Simulation summary

crystal; space group; system; expt.; method; remark; result
monoclinic Zr2VSe6; C2/m; -; -; LDA; doubtful: it includes the strain energy of another functional's geometry; formation energy -1.0 eV per atom
monoclinic LaIrO4; P21/c; (001) facet, t_film = 3.7 Å; -; r2SCAN+rVV10; -; surface energy 1.1 J/m2
trigonal Co2Ni7; P-31m; (11-20) facet, t_film = 4.2 Å; -; MACE-MPA-0 (machine-learned potential); -; surface energy 2.3 J/m2
trigonal MoReS2Te2; P3m1; -; -; LDA; -; average DOS within approximately ±0.4 eV of the Fermi level 0.492 states/eV per atom
michenerite (PdBiTe); -; (001) facet, t_film = 6.6 Å; bulk PdBiTe (cobaltite type, P213): band gap = 0 eV (a metal, no gap); HSE06; -; calculated energy band gap 0.6 eV
rhombohedral tetraarsenic triselenide; R-3m; Pb substitutional on As (PbAs) (3-fold site), 1 of 28 replaced; -; PET-OMat-S (machine-learned potential); doubtful: it includes the strain energy of another functional's geometry; energy of substitution 0.1 eV
trigonal In4PAsSb2; P3m1; Te substitutional on As (TeAs), 1 of 4 replaced; -; r2SCAN; -; energy of substitution 0.3 eV
orthorhombic Ca2Ga2O5; Ima2; Sb substitutional on Ca (SbCa), 1 of 8 replaced; -; HSE06; -; "calculated widest gap in the density of states around E_F 3.298 eV; calculated E_gap (HOMO-LUMO) 0.000 eV"